Computed values

With ωB97M-V//ωB97X-D3(BJ), we obtain for gaseous ZnCl2(py) (name: dichloro(pyridine)zinc) (remark: not checked against measurements) an IE_v of 10.41 eV, an adiabatic IE of 9.56 eV, a vertical electron affinity of 0.54 eV, an adiabatic electron affinity Eea of 1.05 eV and a vertical detachment energy of the anion of 1.37 eV.

Calculations on gaseous SiH(NEt2)2 (name: bis(diethylamido)hydridosilicon) with ωB97M-V//ωB97X-D3(BJ) (remark: not checked against measurements) yield an IE_v of 6.44 eV, an adiabatic IE of 5.10 eV, a vertical electron affinity of 0.32 eV, an adiabatic electron affinity Eea of 1.18 eV and a vertical detachment energy of the anion of 1.98 eV.